r2SCAN run on HfMo11Ge4 (hafnium molybdenum germanide) in Immm, close pair finished: closest separation of the Hf atom pair = 2.581 Å